DFT results

| crystal | case | theory | remark | result |
|---|---|---|---|---|
| non-crystalline SiBCN with 8 atom % H (represented by Si28B24N54C8H10) | reaction Si-C + H2 → Si-H + H-C of one molecule with one Si-C bond, lowest value found among bonds of this type | PBE0-D3(BJ) on r2SCAN+rVV10 geometries | the same calculation in r2SCAN+rVV10 missed its lab check on reaction energies; the glass is a bond-switching model; this glass's gap and easiest reactions may be those of defects; the attacked bond doesn't fully break | E(product) − E(empty glass) − E(free molecule) -2.18 eV |
| bare (110) face of molybdenum | reaction MoO2(acac)2 → MoO2(acac)2* (between the inhibitors; MoO2(acac)2 = bis(acetylacetonato)dioxomolybdenum) at a full inhibitor layer of bis(dimethylamino)dimethylsilane (bound by SiMe2(NMe2)2 → SiC6H17N2* + ½ H2; 2.0 per nm²), A = 1.54 nm² per cell | r2SCAN+rVV10 | not checked against measurements; the inhibitors move aside, over an unknown barrier | reaction energy from the separated reactants to the adsorbed products -2.06 eV |
| α-cristobalite SiO2(101) with single silanols (one OH per surface Si) at 4.9 per nm² | reaction O-H* + SiMe2(NMe2)2 → O-SiMe2(NMe2)* + HNMe2 (first ligand exchange), A = 1.63 nm² per surface cell | RPBE//r2SCAN+rVV10 | not checked against measurements; the by-product is still bonded | product-complex energy relative to the separated reactants (products adsorbed, not yet desorbed) 0.89 eV |
| splitting of Ti(NH)Br4* into TiBr4* + NH* on the mixed nitrogen/titanium-terminated TiN(100) surface | - | optB88-vdW//rev-vdW-DF2 | this method puts whole depositions too far uphill | reaction energy E_rxn, non-interacting separate adsorbates 0.30 eV |
| *RuO4 → *RuO3 + *O on CO*-precovered Ru(0001), 7.9 CO* nm⁻² | in-plane cell area 1.02 nm² | rev-vdW-DF2 | this method puts whole depositions too far uphill; a bond is so stretched that an adsorbate may be little more than its pieces; an adsorbed state may be short-lived; it may split as it lands; a ligand has nearly left the adsorbed molecule | reaction energy E_rxn, non-interacting separate adsorbates -1.09 eV |
| MoSi2(10-11) surface reaction CH2CHCCH* → CHCHCCH* + H* (hexagonal crystal structure, Si-terminated slab) | - | r2SCAN+rVV10//rev-vdW-DF2 | not checked against measurements | reaction energy E_rxn, non-interacting separate adsorbates 0.02 eV |
| amorphous Si2N2O with 1.7 NH2, 3.4 OH and 3.4 NH per nm² | reaction O-H* + Si2H6 → O-SiH3* + SiH4, 1.18 nm² cell | HSE06-D3(BJ)//r2SCAN+rVV10 | not checked against measurements; its edge-sharing tetrahedra may be unusually reactive; one patch of a glass that a learned potential made; the slab has a lower form | reaction energy from the separated reactants to the adsorbed products -1.31 eV; ΔE_r for non-interacting reactants going to non-interacting products -1.00 eV; product desorption energy 0.31 eV |
| SiBrCH3* → CH3* + SiBr* on Si-terminated tetragonal WSi2(112) | - | RPBE//rev-vdW-DF2 | not checked against measurements | reaction energy E_rxn, non-interacting separate adsorbates -0.27 eV |
| AlH(N(CH3)2)(ads) → AlH(ads) + N(CH3)2(ads) on Al3Sc(111) (Al/Sc-terminated) | - | rev-vdW-DF2 | this method puts whole depositions too far uphill | reaction energy E_rxn, non-interacting separate adsorbates 0.35 eV |
| amorphous Ta2O5 with a surface OH density of 4.7 nm⁻² | reaction O-H* + HfCl4 → O-HfCl3* + HCl (first ligand exchange), in-plane supercell area of 1.27 nm² | rev-vdW-DF2//r2SCAN+rVV10 | not checked against measurements; one patch of a glass that a learned potential made; other bonds change too | final-state energy with the by-product desorbed, referenced to the isolated reactants -1.30 eV; desorption energy E_des of the gaseous product 0.30 eV |
| CH3NH2(ads) → CH3NH(ads) + H(ads) on CoSi(100) with mixed Co/Si termination | - | optB88-vdW//rev-vdW-DF2 | not checked against measurements | reaction energy E_rxn, non-interacting separate adsorbates 0.07 eV |
| HCHO(ads) → HCO(ads) + H(ads) on NiSi(111) with mixed Ni/Si termination | - | r2SCAN+rVV10//rev-vdW-DF2 | not checked against measurements | reaction energy E_rxn, non-interacting separate adsorbates -0.21 eV |
| C2H2(ads) → CHC(ads) + H(ads) on the Rh(211) surface | - | RPBE//rev-vdW-DF2 | not checked against measurements | reaction energy E_rxn, non-interacting separate adsorbates -0.44 eV |
| amorphous WO3 slab with a surface OH density of 4.1 per nm², modeling the native oxide on tungsten | reaction Hf(NMe2)4 → HfC8H24N4(H2)* (in which the surface's O-H bond parts, with what it took from the surface in brackets; Hf(NMe2)4 = tetrakis(dimethylamido)hafnium) at a full inhibitor layer of (dimethylamino)trimethylsilane (bound by SiMe3(NMe2) + H* → SiC3H9* + C2H7N; 2.7 per nm²), A = 1.46 nm² per cell | r2SCAN+rVV10 | not checked against measurements; one patch of a glass that a learned potential made | reaction energy from the separated reactants to the adsorbed products 1.14 eV |
| reaction Si(CH3)(OC(CF3)(CHC(CF3)(O)))* → hfac* + SiCH3* on Cu(111) | hfac: hexafluoroacetylacetonate | rev-vdW-DF2 | not checked against measurements | reaction energy E_rxn, non-interacting separate adsorbates 0.54 eV |
| bare (111) face of platinum | reaction [C2H4O]H* + HfCl4 → [C2H4O]HfCl3* + HCl at a full inhibitor layer of ethanol (bound by EtOH → C2H5O* + ½ H2; 4.2 per nm²), A = 1.67 nm² per cell | r2SCAN+rVV10 | not checked against measurements; the reference layer relaxed to a lower form | ΔE_r for non-interacting reactants going to non-interacting products -0.36 eV |
| the reaction CH3NH* → CH2NH* + H* on Si-terminated Mo3Si(110) | - | rev-vdW-DF2 | not checked against measurements | reaction energy E_rxn, non-interacting separate adsorbates 0.64 eV |
| Al(111) with its terrace covered by 3.6 F per nm² | etch step *AlF + *F → AlF2(g) (the Al is an adatom, and takes F from the terrace), surface area of 1.10 nm² per cell | RPBE//r2SCAN+rVV10 | not checked against measurements; the open-shell product is less sure | reaction energy to the separated products 1.13 eV; desorption energy (E_des) of the gas-phase product 1.70 eV |
| bare (110) face of tungsten | reaction toluidine → C7H8N* + H* (by N-H scission; toluidine = p-toluidine), A = 1.13 nm² per cell | r2SCAN+rVV10 | not checked against measurements | reaction energy from the separated reactants to the adsorbed products, with the surface annealed -4.07 eV |
| SiCO glass without hydrogen (carbon content 9 at.%, represented by Si42C10O64) | reaction Si-O + HF → Si-F + H-O of one molecule with one Si-O bond, for one representative 1.61 Å Si–O bond, attacked Si coordinated by 4 O, leaving O by 2 Si, Si–O–Si angle 122° | PBE0-D3(BJ) on r2SCAN+rVV10 geometries | the same calculation in r2SCAN+rVV10 missed its lab check on reaction energies; the glass is a bond-switching model; the attacked bond doesn't fully break | E(product) − E(empty glass) − E(free molecule) 0.26 eV |
| elementary step CH3C(CH2)NCCH3* + * → CH3CNC(CH2)CH2* + H* on θ-CuAl2(001) with Al termination | - | optB88-vdW//rev-vdW-DF2 | not checked against measurements | reaction energy E_rxn, non-interacting separate adsorbates 0.14 eV |
| (3 NH2 + 1 NH3) per 4 top Al atoms on AlN(0001) | reaction N-H* + HfCp(NMe2)3 → N-Hf(NMe2)3* + CpH (HfCp(NMe2)3 = (cyclopentadienyl)tris(dimethylamido)hafnium), A = 1.00 nm² per cell | r2SCAN+rVV10 | not checked against measurements; other bonds change too; the polar slab has an unscreened field | ΔE_r for non-interacting reactants going to non-interacting products 0.68 eV |
| step with initial state CH* and final state C* + H* on Ir (211) | - | optB88-vdW//rev-vdW-DF2 | not checked against measurements | reaction energy E_rxn, non-interacting separate adsorbates 0.09 eV |
| amorphous TiO2 with 4.1 OH/nm² | reaction O-H* + HfCl4 → O-HfCl3* + HCl at a full inhibitor layer of ethanol (bound by EtOH + OH* → C2H5O* + H2O; 4.1 per nm²), less one molecule per cell,, A = 1.46 nm² per cell | optB88-vdW//r2SCAN+rVV10 | not checked against measurements; one patch of a glass that a learned potential made | ΔE_r for non-interacting reactants going to non-interacting products -0.61 eV |
| elementary step Mo(NH2)F3* → Mo(HF)(NH)F2* on β-Mo2N(001) with Mo/N termination | - | RPBE//rev-vdW-DF2 | this method puts whole depositions too far uphill | reaction energy E_rxn, non-interacting separate adsorbates 1.99 eV |
| the reaction CH2CHNCH2* → CH2CNCH2* + H* on Si-terminated NiSi2(111) | - | rev-vdW-DF2 | not checked against measurements | reaction energy E_rxn, non-interacting separate adsorbates 0.62 eV |
| amorphous Al2O3 with 7.2 OH/nm² | reaction O-[C4H12NSi]* + MoOF4 → O-MoOF3* + [C4H12NSi]F at a full inhibitor layer of bis(dimethylamino)dimethylsilane (bound by SiMe2(NMe2)2 + H* → SiC4H12N* + C2H7N; 1.8 per nm²), A = 1.11 nm² per cell | optB88-vdW//r2SCAN+rVV10 | not checked against measurements; one patch of a glass that a learned potential made; other bonds change too; the slab has a lower form | reaction energy from the separated reactants to the adsorbed products -1.06 eV; ΔE_r for non-interacting reactants going to non-interacting products -0.26 eV |
| OH-covered Cu2O(100) (5.6 bridging OH per nm²), a model for native Cu oxide | reaction C4H10O3P* + H2O → BuPO3H2 + OH* at a full inhibitor layer of butylphosphonic acid (bound by BuPO3H2 + OH* → PC4H10O3* + H2O; 5.6 per nm²), A = 1.43 nm² per cell | rev-vdW-DF2//r2SCAN+rVV10 | r2SCAN+rVV10 missed its lab check on layers' densities and losses | reaction energy from the separated reactants to the adsorbed products 0.90 eV; ΔE_r for non-interacting reactants going to non-interacting products 0.95 eV; product desorption energy 0.05 eV |
| organosilicate glass (SiCOH) with two methyl groups to three Si (modelled as Si27C18O45H54) | reaction Si-CH3 + HBr → Si-Br + CH4 of one molecule with one Si-CH3 bond, at one 1.85 Å bond picked for a low product, with the attacked Si bonded to 3 O and 1 C, and the leaving C to 3 H and 1 Si at angles of 111°, 111° and 111° to the bond | rev-vdW-DF2 on r2SCAN+rVV10 geometries | the same calculation in r2SCAN+rVV10 missed its lab check on reaction energies; the glass is a bond-switching model | ΔE_r (free gas + empty glass → reacted glass + free gaseous byproduct, < 0 if favorable) -1.04 eV |
| decomposition of SiH3F* into SiH2F* and H* over Si/Ti-terminated TiSi2(131) in the C54 phase (lattice constants ordered a < b < c) | - | r2SCAN+rVV10//rev-vdW-DF2 | not checked against measurements | reaction energy E_rxn, non-interacting separate adsorbates -0.60 eV |
| the reaction CH2NH2* → CH2NH* + H* on Si-terminated IrSi(011) (axes b < a < c) | - | rev-vdW-DF2 | not checked against measurements | reaction energy E_rxn, non-interacting separate adsorbates 0.12 eV |
| NO* → N* + O* on Si-terminated TaSi2(10-12) | - | RPBE//rev-vdW-DF2 | not checked against measurements; the surface itself rearranges | reaction energy E_rxn, non-interacting separate adsorbates -3.14 eV |